clean Mo(110) surface, surface Mo atom (bonded to 10 Mo, and to S of the adsorbate; level with the adsorbate-free surface's top heavy atom; one of 2 alike) beside reacted MeSH (split into CH3S (on Mo) and H (on Mo)), coverage 0.89 per nm² by r2SCAN+rVV10 (remark: other products may be lower) → minimum bond distance r_min(Mo–Mo) 2.69 Å, upper end of the Mo–Mo bond-length range 3.22 Å, bond length between surface Mo and adsorbate S 2.41 Å